Calculated properties

* Zr3Mn8Al (P3m1), Ta substituting for Zr (next to 12 Mn and 4 Zr), 1 in 9: PBEsol lattice constant a 4.789 Å, cell length c 7.943 Å, average of the 16 shortest interatomic distances from the doping site 2.846 Å, atomic volume change ΔΩ/Ω0 -0.724 %
* CaO (P6_3/mmc), nitrogen replacing oxygen, sublattice concentration 1/16: r²SCAN (remark: doubtful: the run may have ended in a false, metastable or unconverged electronic or spin state) lattice constant a 3.988 Å, cell length c 4.791 Å
* UO2F2, freestanding sheet: PBEsol lattice constant a 4.191 Å, thickness excluding van der Waals radii 3.510 Å
* RhNaF6 (Fm-3m): r²SCAN lattice constant a 8.249 Å